Simulation summary

DFT-PBEsol run on Y2PtZn (space group P4/mmm) finished: density of states within about 0.2 eV of the Fermi level = 0.606 states/eV per atom, mean Fermi velocity = 4.543 10⁵ m/s, shear modulus (Hill average) = 39.20 GPa, Young's modulus (Hill average) = 102.2 GPa, elastic constant C11 = 139.5 GPa, elastic constant C12 = 71.86 GPa
DFT (LDA) run on niobium(IV) sulfide (space group R-3m), +2.4% biaxial strain parallel to (0001), zero out-of-plane strain finished: density of states within about 0.2 eV of the Fermi level = 0.651 states/eV per atom, mean Fermi velocity = 4.160 10⁵ m/s, energy relative to the unstrained cell = 12.74 meV/atom, mean in-plane stress, positive in tension = 4.436 GPa
DFT (LDA) run on Y4Zn3Ga (space group R-3m), +3.6% strain along the [1-100] axis, no transverse cell relaxation finished: density of states within about 0.2 eV of the Fermi level = 0.965 states/eV per atom
DFT-PBEsol run on LiS8 (space group Cm) finished: density of states within about 0.2 eV of the Fermi level = 0.189 states/eV per atom
DFT-r2SCAN run on Ca2Co3As4 (space group P4mm) finished: density of states within about 0.2 eV of the Fermi level = 0.454 states/eV per atom, spin polarisation near the Fermi level = 5.98 %, largest spin moment on one atom = 0.738 μB
DFT (LDA) run on TaSe2 (space group R-3m) finished: density of states within about 0.2 eV of the Fermi level = 0.566 states/eV per atom, mean Fermi velocity = 4.783 10⁵ m/s
BLYP run on NbPt2Se4STe (space group Cm) finished: density of states within about 0.2 eV of the Fermi level = 0.320 states/eV per atom
DFT-PBEsol run on Sr2ErPt4Si3 (space group P-4m2) finished: density of states within about 0.2 eV of the Fermi level = 0.931 states/eV per atom, spin polarisation near the Fermi level = -54.47 %, largest spin moment on one atom = 2.568 μB
HSE12s run on V2Ru3Ir3 (space group R-3m), under +5.4% shear between [0001] and [11-20] (remark: doubtful: the k-mesh, or the interpolation on it, may be too coarse) finished: density of states within about 0.2 eV of the Fermi level = 0.636 states/eV per atom
DFT-PBEsol run on CoPtPb8 (space group C222) finished: density of states within about 0.2 eV of the Fermi level = 0.607 states/eV per atom
DFT-HSE06 run on Pd6AgAl2 (space group Fmmm), on the lattice of Pd6CuAl2 finished: density of states within about 0.2 eV of the Fermi level = 0.250 states/eV per atom
DFT (LDA) run on Ti6InSn (space group Pmm2) finished: density of states within about 0.2 eV of the Fermi level = 1.054 states/eV per atom